Simulation summary

Within r2SCAN meta-GGA, I bound to a monovacancy in platinum (Pt) (Fm-3m, #225) (I coordinated by 12 Pt) (remark: run without spin, though r2SCAN would give the crystal moments) is found to have a shortest I-Pt interatomic distance of 2.84 Å and an off-center displacement of I from the vacancy at the nearest ideal Pt site of 0.00 Å.